Computed values

Compound; Case; Functional; Remark; Result
a-In–Ga–Zn–O with cation ratio In:Ga:Zn = 5:1:6; "O atom (bonded to 3 In and 1 Zn; to 2 In and 1 Zn without the defect; 2.79 Å from the defect) at interstitial H (charge -1; as a hydroxyl; nearest metals Zn at 2.1 Å, In at 2.4 Å, Zn at 2.5 Å, Zn at 2.6 Å and Zn at 2.9 Å)"; r²SCAN; "such values missed their lab check; a learned potential made the glass; the structure isn't a minimum in HSE06; it may ionize in a larger cell; metals trap two of the electrons, and in HSE06 such forms are almost never as stable as charge +1; includes a lasting rearrangement of the glass"; "quadrupole coupling C_Q of ¹⁷O -1.49 MHz; field-gradient asymmetry η 0.79"
EtOH adsorbed on bare NiAl(110); molecular adsorption, coverage 1.08 nm⁻²; vdW-DF2; the same calculation in r2SCAN+rVV10 missed its lab check; adsorption energy (negative if bound) -0.59 eV
clean Mo(110); "reaction [C4H7O]* + Mo(CO)6 → [C4H7O]Mo(CO)5* + CO at a full inhibitor layer of butanal (bound by butanal → C4H7O* + ½ H2; 5.9 per nm²), less one molecule per cell,, 1.54 nm² periodic slab model"; optB88-vdW//r2SCAN+rVV10; "not checked against measurements; a higher saddle may lie on the way; an unconfirmed saddle"; "transition-state energy (relative to the separated reactants) 2.01 eV; activation barrier (from the adsorbed state) 2.56 eV"
InGaZnO₄ (amorphous, low density, 5.53 g/cm³); "In atom (bonded to 5 O; 3.87 Å from the defect) at interstitial H (charge -1; as H on metal; nearest metals Zn at 1.7 Å, In at 1.9 Å, Zn at 2.9 Å, In at 2.9 Å and In at 3.4 Å)"; r²SCAN; "not checked against measurements; a learned potential made the glass; usually not the lowest form at this charge; without the cell's charged background, about 0.2 eV higher per unit of positive charge; with the core hole its sign may differ"; "initial-state In 1s binding-energy shift (relative to its element's mean in the defect-free film) -0.24 eV; initial-state In 1s binding-energy shift (relative to the same atom without the defect) -0.32 eV"
(101) surface of α-cristobalite SiO₂ with a single-silanol density of 4.9 nm⁻²; "surface Si atom (bonded to 3 O, and to O of the adsorbate; 1.4 Å below the adsorbate-free surface's top heavy atom) beside adsorbed atomic O, coverage 0.61 × 10¹⁴ cm⁻²"; r2SCAN+rVV10; "at best metastable, as a reacted form is lower; a bond of the surface opens"; "shortest bond length Si-O 1.61 Å; longest bond length Si-O 1.63 Å; bond length Si-O (to the adsorbate) 1.66 Å"
gas-phase dissociative ionization e⁻ + InMe(OMe) → In(OMe)⁺ + CH3 + 2 e⁻; -; ωB97M-V//ωB97X-D3(BJ); not checked against measurements; thermochemical threshold energy at 0 K 8.91 eV
fcc iridium; Ge on a lattice site; GGA-PBEsol; this method missed its lab check; "change in formation energy at a hydrostatic volume change of -1.5% 9 meV; change in formation energy at a hydrostatic volume change of +1.5% -15 meV; change in formation energy at -2% biaxial strain in the (111) plane -33 meV; change in formation energy at +2% biaxial strain in the (111) plane -83 meV; change in formation energy at -1% strain under uniaxial stress along [100] -4 meV; change in formation energy at +1% strain under uniaxial stress along [100] -11 meV"
Gd-doped wurtzite GaN with Gd on 4.17% of cation sites; relaxed lattice parameters and positions (zero stress), one Ga₄₆Gd₂N₄₈ SQS, no configurational averaging; r²SCAN; not checked against measurements; "lattice constant a 3.211 Å; lattice constant c 5.214 Å"